Calculated properties

Sr2CaTeO6 (P21/c), (001) surface
functional: r2SCAN+rVV10
remark: from the mean of two faces 1.0 eV apart; about 1.5 eV less on a face of like energy
semilocal electron affinity: 1.09 eV
semilocal ionisation energy: 5.47 eV

Ca2Si5N8 (Cc)
functional: r2SCAN+rVV10
shear modulus: 97 GPa
Young's modulus: 245 GPa

o-B3Ni4(001) surface, without spin polarization
functional: DFT (PBEsol)
surface energy: 2.68 J/m²

Mg4O5V (R-3m)
functional: HSE06 hybrid DFT
calculated least direct gap: 3.49 eV